DFT results

Pd2In3 (space group P-3m1, no. 164), under biaxial strain of -0.8% in the (0001) plane by HSE06 → volume 19.8 Å³ per atom
In2PdNi (space group P4/mmm, no. 123) by PBEsol → formation energy -0.30 eV per atom
NaAu3ZrSe4 (space group P-43m, no. 215) by HSE06 → computed band gap 0.94 eV
ScPtPdIn (space group F-43m, no. 216) by r2SCAN (remark: without LO-TO splitting) → highest zone-center phonon frequency 216 cm⁻¹
Li2YO6I (space group R-3, no. 148), pressure: 8 GPa by HSE06 → computed smallest direct gap 5.386 eV
BaSr2Cd (space group I4/mmm, no. 139) by r2SCAN+SOC → volume 46.8 Å³ per atom
MgLuAlO4 (space group Imma) by TM → computed band gap 2.98 eV
Be2Al2Si2P5N (space group P1, no. 1) by r2SCAN → longest distance from N to its first shell of neighbours 2.013 Å